First-principles data

With DFT-HSE06, we obtain for ZnPtAs [F-43m] (remark: without LO-TO splitting) a top zone-centre optical mode of 162 cm-1.
With PET-OMat-S (machine-learned potential), we obtain for cubic ZrRuIrAl intermetallic [F-43m, no. 216] (remark: without LO-TO splitting) a top zone-centre optical mode of 272 cm-1.
With DFT-r2SCAN, we obtain for orthorhombic CsPSSe2 [Immm, no. 71] (+1.6% uniaxial strain along [100]) (remark: without LO-TO splitting) a top zone-centre optical mode of 517 cm-1.
Calculations on CdI2-type hafnium diselenide with optB86b-vdW (remark: without LO-TO splitting) yield a top zone-centre optical mode of 216 cm-1.
With DFT-HSE06, we obtain for cubic K2TaBiO6 (potassium tantalum bismuth oxide) [Fm-3m, no. 225] (remark: without LO-TO splitting) a top zone-centre optical mode of 859 cm-1.
With DFT-HSE06, we obtain for cubic FeCo2Pb intermetallic [Fm-3m, no. 225] (on the lattice of FeCo2Ge) (remark: without LO-TO splitting) a top zone-centre optical mode of 294 cm-1.
Calculations on tetragonal BaAg2AuZn intermetallic [I4mm, no. 107] with DFT-PBEsol (remark: without LO-TO splitting) yield a top zone-centre optical mode of 181 cm-1.
With PET-OMat-S (machine-learned potential), we obtain for rhombohedral La2NiTe (lanthanum nickel telluride) [R-3m, no. 166] (on the lattice of La2PtTe) (remark: without LO-TO splitting) a top zone-centre optical mode of 136 cm-1.
Calculations on hexagonal SrHgSn intermetallic [P63mc, no. 186] (+2% uniaxial strain along [0001]) with DFT-HSE06 (remark: without LO-TO splitting) yield a top zone-centre optical mode of 136 cm-1.
Calculations on tetragonal CaMgAu2 intermetallic [P4/mmm, no. 123] (+1.2% shear strain between [100] and [001]) with DFT-HSE06 (remark: without LO-TO splitting) yield a top zone-centre optical mode of 232 cm-1.
With DFT-HSE06, we obtain for rhombohedral ordered PbZr0.5Hf0.5O3 [R3m, no. 160] (remark: without LO-TO splitting) a top zone-centre optical mode of 809 cm-1.
With N12, we obtain for Nb2CuGe [P4/mmm] (remark: without LO-TO splitting) a top zone-centre optical mode of 277 cm-1.